Computed values

Ti (space group Fm-3m); CHGNet 0.3.0 (machine-learned potential); relative energy E_rel (reference: P6/mmm structure) -32.59 meV per atom
GeSSeSn (space group R3m, No. 160), +1% biaxial strain in the (0001) plane; DFT-PBEsol; V/N 22.9 Å3/atom